Simulation summary

Task: estimate the PBEsol result for Cu in place of Al at the coincident-lattice interface between the Al-terminated (001) face of θ-CuAl2 and the N-terminated (0001) face of WC-type TaN (antisite coverage of 1 per 1.08 nm², lattice matching 3:15 (surface cells), θ = 15°, ε(TaN) = 0.1%, -3.7%) (remark: the same calculation in r2SCAN missed its lab check; an idealized interface, with no sites tried inside the TaN; the fracture surfaces are metastable; the conductor would break within itself first).
Answer: Rice-Wang change in the work of separation per antisite atom (negative if embrittling) (antisite atom on the CuAl2 fracture surface) -0.66 eV